Computed values

hexagonal Mn5Si3 [No. 193] / DFT (r2SCAN) / shear elastic modulus 88 GPa / modulus of elasticity in tension 219 GPa
Ag2MgI4 [No. 121] / evGW0 from PBE / smallest direct gap from eigenvalue self-consistent GW0 4.10 eV